Computed values

an O vacancy with added NH near the interface of amorphous HfO2 on amorphous In2O3, 6.5 Å into the amorphous In2O3 from interface 1 by HSE06 (remark: one site in one model; the glass itself may hold the carrier; the passivant doesn't stay bonded at the defect; this method missed its lab check) → (+2/0) charge transition level above the VBM of amorphous In$_2$O$_3$ 1.45 eV